Simulation summary

According to r2SCAN meta-GGA, TiRu3 (I4/mmm, #139) (at the lattice parameters of TiAl3) has an average DOS within approximately ±0.2 eV of the Fermi level of 1.283 states/eV per atom, an average band velocity magnitude at EF of 3.026 10⁵ m/s, a VRH shear modulus G of 60.56 GPa, an E_VRH of 160.9 GPa, a stiffness matrix element C11 of 226.5 GPa and a stiffness matrix element C12 of 188.7 GPa.

At the r2SCAN+D3(BJ) level, HfMo2O8 (P-3m1) shows a hole effective mass mh* harmonically averaged over directions of 3.153 mₑ.

According to SevenNet-0 (machine-learned potential), ZrMn3Pd12 (P4/mmm, #123) has a compression modulus of 122 GPa.

According to DFT-LDA, LaCoH5 (Immm, #71) (remark: doubtful: it includes the strain energy of another functional's geometry) has a heat of formation of -0.58 eV atom⁻¹.

According to DFT (PBEsol), RuIr3O8 (Immm, #71) (-1% equibiaxial strain in (100)) has an average DOS within approximately ±0.4 eV of the Fermi level of 0.460 states/eV per atom, a strain energy per atom of 3.286 meV atom⁻¹ and a mean in-plane normal stress in the tension-positive convention of -4.833 GPa.

According to optPBE-vdW, CuAlF6 (R-3, #148) has a magnetization M of 0.25 μB/atom.

According to rVV10, Bi2GaSbTe6 (Pm, #6) (30% unlike-species pairs, Pm ordering) has an atomic volume of 33.9 Å³/atom.

According to r2SCAN meta-GGA, Ba2MgAgAl4 (C2/m, #12) (+1.6% [010] uniaxial strain, lateral dimensions fixed) (remark: doubtful: the k-mesh, or the interpolation on it, may be too coarse) has a shortest Ag–neighbor distance in the first coordination shell of 2.658 Å and a maximum first-shell bond length around silver of 2.696 Å.